DFT results

SrAuAg (space group P-6m2, no. 187)
functional: optB88-vdW
energy of formation: -0.60 eV per atom

MgCdSe2 (space group R3m, no. 160)
functional: SOGGA
energy of formation: -0.82 eV per atom

In3Ga3S3Te2Se (space group P31m)
functional: r2SCAN+D3(BJ)
energy of formation: -0.54 eV per atom

BiSeO (space group I4/mmm)
functional: BLYP
remark: doubtful: it includes the strain energy of another functional's geometry
energy of formation: -0.67 eV per atom

Ba2Mn2FeCoP4 (space group C222, no. 21)
functional: MS0
remark: doubtful: a missing or small moment may come from starting with too little spin, or none
energy of formation: -0.66 eV per atom

Ta4TiW5 (space group P4/mmm, no. 123)
functional: r2SCAN+SOC
energy of formation: -0.04 eV per atom

Y3PtZn2 (space group P-3m1)
functional: SOGGA11
energy of formation: -0.69 eV per atom

SiSn (space group Cm)
functional: DFT (LDA)
remark: doubtful: it includes the strain energy of another functional's geometry
energy of formation: 0.26 eV per atom